the formation of the Ta(SiH₃)Cl₃⁺/Cl⁻ ion pair in electron collisions with free Ta(SiH₃)Cl₄ molecules was studied in CCSD(T)//ωB97X-D3(BJ) (remark: not checked against measurements), where its 0 K thermochemical limit for the reaction equals 7.44 eV.

the gas-phase dissociative ionization e⁻ + TiCp(NMe2)3 → TiCp(NMe2)2 + NMe2⁺ (rearranged) + 2 e⁻ was studied in ωB97M-V//ωB97X-D3(BJ) (remark: not checked against measurements), where its 0 K thermochemical limit for the reaction equals 8.36 eV.

Within ωB97M-V//ωB97X-D3(BJ), the gas-phase dissociative ionization e⁻ + CoCp(CO)(NMe3) → Co(CO)(NMe3) + Cp⁺ + 2 e⁻ (remark: not checked against measurements; a ground state's spin is unsure) is found to have a 0 K thermochemical limit for the reaction of 11.28 eV.

the gas-phase ion-pair formation e⁻ + GeCl2(NMe2)2 → GeCl2(NMe2)⁻ + NMe2⁺ (rearranged) + e⁻ was studied in r2SCAN-D4//ωB97X-D3(BJ) (remark: not checked against measurements), where its 0 K thermochemical limit for the reaction equals 5.75 eV.

the gas-phase dissociative ionization e⁻ + VCl3(NiPr2) → VCl3 + NiPr2⁺ (rearranged) + 2 e⁻ was studied in r2SCAN-D4//ωB97X-D3(BJ) (remark: not checked against measurements), where its 0 K thermochemical limit for the reaction equals 7.73 eV.

Within CCSD(T)//ωB97X-D3(BJ), the dissociative attachment process e + MoO₂Cl₂(AsH₃) → O⁻ + MoOCl₂(AsH₃) in the gas phase (remark: not checked against measurements; some of this molecule's thresholds have a large triples correction; a ground state's spin is unsure) is found to have a 0 K thermochemical limit for the reaction of 4.31 eV.

the gas-phase ion-pair formation e⁻ + Cu(dmae)2 → Cu(dmae)⁻ + dmae⁺ (rearranged) + e⁻ (dmae: 2-dimethylaminoethoxo) was studied in B2GP-PLYP-D3(BJ)//ωB97X-D3(BJ) (remark: not checked against measurements), where its 0 K thermochemical limit for the reaction equals 7.49 eV.

the gas-phase dissociative electron attachment e⁻ + Ru(CO)(tBu-dad) → Ru(CO) + tBu-dad⁻ (tBu-dad: 1,4-di-tert-butyl-1,4-diazabutadiene) was studied in PBE0-D3(BJ)//ωB97X-D3(BJ) (remark: not checked against measurements; a ground state's spin is unsure), where its 0 K thermochemical limit for the reaction equals 2.47 eV.

electron-impact ionization of the gaseous pyridine adduct of W(CO)₄ with loss of neutral pyridine, giving W(CO)₄⁺ and 2 electrons (py: pyridine) was studied in PBE0-D3(BJ)//ωB97X-D3(BJ) (remark: not checked against measurements), where its 0 K thermochemical limit for the reaction equals 10.01 eV.

Within CCSD(T)//ωB97X-D3(BJ), the gas-phase dissociative ionization e⁻ + CuCp(N2) → CuCp + N2⁺ + 2 e⁻ (remark: not checked against measurements; some of this molecule's thresholds have a large triples correction) is found to have a 0 K thermochemical limit for the reaction of 16.79 eV.

Within CCSD(T)//ωB97X-D3(BJ), the gas-phase dissociative ionization e⁻ + GaMe2(OAc) → GaMe2⁺ + OAc + 2 e⁻ (remark: not checked against measurements) is found to have a 0 K thermochemical limit for the reaction of 11.13 eV.

Within B2GP-PLYP-D3(BJ)//ωB97X-D3(BJ), the gas-phase dissociative ionization e⁻ + TaCl3(NMe2) → TaCl3 + NMe2⁺ (rearranged) + 2 e⁻ (remark: not checked against measurements; a ground state's spin is unsure) is found to have a 0 K thermochemical limit for the reaction of 9.68 eV.